Q: What does DD-RSH-CAM give for interstitial Ti (Ti_i) in 4H-carborundum (remark: a lower state may be missing; this method missed its lab check on levels)?
A: The emission width at 300 K (hole capture at charge +1) is 0.42 eV.

Q: What does ωB97X-D3(BJ) give for gaseous Rh(EtCp)(cod)⁺ (doublet, cation of: (1,5-cyclooctadiene)(ethylcyclopentadienyl)rhodium)?
A: The zero-point energy is 8.916 eV.

Task: estimate the ωB97M-V//r²SCAN+rVV10 result for AlMe3 adsorbed on chlorinated α-Al2O3(0001), with 5.1 terminal Cl and 5.1 bridging OH per nm² (coverage 0.73 per nm², intact) (remark: not checked against measurements; counts from the monomer, though the vapour can be largely dimers; at best metastable, as a reacted form is lower in r2SCAN+rVV10).
Answer: adsorption energy (negative if bound) -0.57 eV

Task: estimate the ωB97X-D3(BJ) result for gas-phase ligand exchange between SiHCl3 and SiH2Cl2 to form SiCl4 and SiH3Cl.
Answer: reaction entropy at 298 K and 1 bar -19.0 J/(mol K) and zero-point contribution to the reaction enthalpy -3.0 kJ/mol